DFT results

Formula  Case  Functional  Remark  A$_{iso}$(²⁹Si) [MHz]  Anisotropic ²⁹Si hyperfine constant b (A∥ = a + 2b) [MHz]
elemental silicon-I  substitutional sulfur, charge +1, spin 1/2, about C3v symmetry, nucleus: Si with 4 Si at 2.36 to 2.37 Å, 8.06 Å from the atom with the most spin, mean of 3 alike  DD-PBE0 on HSE06 geometries  the isotropic part lacks core polarization  -11.7  -0.36